{"compound": "CrSnSbO6", "space_group": "P-31c, no. 163", "method": "r2SCAN+U", "atomic volume [A^3/atom]": 11.1}
{"compound": "NaLiTeS3", "space_group": "P21/m, no. 11", "method": "r2SCAN meta-GGA", "atomic volume [A^3/atom]": 22.4}
{"compound": "TlPd2F5", "space_group": "Imma, no. 74", "method": "r2SCAN meta-GGA", "atomic volume [A^3/atom]": 16.1}
{"compound": "CaScAg6", "space_group": "C2/m", "method": "r2SCAN meta-GGA", "atomic volume [A^3/atom]": 19.1}
{"compound": "SrCaSn2P2", "space_group": "P4mm, no. 99", "method": "r2SCAN+rVV10", "atomic volume [A^3/atom]": 26.8}
{"compound": "Cs3NiH5", "space_group": "P4/mbm, no. 127", "method": "r2SCAN meta-GGA", "atomic volume [A^3/atom]": 22.2}
{"compound": "TiNi3Pt4", "space_group": "I4/mmm, no. 139", "method": "r2SCAN meta-GGA", "atomic volume [A^3/atom]": 13.6}
{"compound": "IrCu2Al4", "space_group": "Cmmm, no. 65", "method": "r2SCAN meta-GGA", "atomic volume [A^3/atom]": 14.3}
{"compound": "VFe2Ni6", "space_group": "C2/m, no. 12", "method": "r2SCAN meta-GGA", "atomic volume [A^3/atom]": 11.1}
{"compound": "RbGeVI6", "space_group": "P312, no. 149", "method": "r2SCAN+U+rVV10", "atomic volume [A^3/atom]": 41.8}
{"compound": "TaWMo2", "space_group": "Immm, no. 71", "method": "r2SCAN meta-GGA", "atomic volume [A^3/atom]": 16.2}
{"compound": "V2RhPt8", "space_group": "C2/m, no. 12", "method": "r2SCAN meta-GGA", "atomic volume [A^3/atom]": 14.8}